Computed values

Compound; Space group; System; Functional; V/N [Å³/atom]
CH6F6N3As; R-3m, rhombohedral; P = 3 GPa; r2SCAN+D3(BJ); 8.4
Ca3Li4In2; C2/m, monoclinic; -; PBEsol; 24.1